Computed values

HSEsol predicts that the (100) surface of orthorhombic CdZn2Te3 (space group Cmc21) (slab thickness = 13.1 Å) has an ionization potential (IP) of 5.90 eV. GGA-PBEsol predicts that orthorhombic MoWPd2Pt2 (space group Pmm2) has a density of states N(E) averaged over approximately E_F ± 0.4 eV of 0.573 states/eV per atom and an E_mix (ref. MoWPt4 and MoWPd4, both Pmmn) of -21.95 meV per atom.